Crystal	Case	Method	Remark	In 3d binding energy relative to the average for indium in the defect-free film [eV]
a-InGaZnO (In:Ga:Zn = 3:1:2)	In atom (neighbours O at 2.09, 2.10, 2.16, 2.17, 2.37 and 2.41 Å; nearest metal Ga at 3.14 Å; 2.84 Å from the defect) at interstitial H (charge +1; as a hydroxyl; nearest metals Ga at 2.7 Å, In at 2.8 Å, In at 2.8 Å, In at 2.8 Å and Zn at 2.9 Å)	LAK ΔSCF on r2SCAN geometries	not checked against measurements; a learned potential made the glass; includes a lasting rearrangement of the glass; without the cell's charged background, about 0.2 eV higher per unit of positive charge	0.26
a-InGaZnO4 obtained at a quenching rate of 3 K ps⁻¹	In atom (with a share of the trapped electrons; neighbours O at 2.09, 2.13, 2.16, 2.23 and 2.38 Å; nearest metal In at 2.88 Å; 2.01 Å from the defect) at an O vacancy (charge 0; the missing O was bonded to 3 In; nearest metals In at 1.9 Å, In at 2.0 Å, In at 2.1 Å, Zn at 2.9 Å and Ga at 3.4 Å)	LAK ΔSCF on r2SCAN geometries	not checked against measurements; a learned potential made the glass	-0.42